r2SCAN predicts that half-Heusler ZrCoSb (space group F-43m) has a Poisson's ratio (polycrystalline average) of 0.253, a C12 of 72.2 GPa, a C13 of 72.2 GPa, a C44 of 72.9 GPa and a C66 of 72.9 GPa.

r2SCAN gives caesium thiocyanate (space group Pnma) a Poisson's ratio (polycrystalline average) of 0.333, a C11 of 19.0 GPa, a C12 of 6.9 GPa, a C13 of 14.4 GPa, a C33 of 27.6 GPa and a C44 of 2.6 GPa.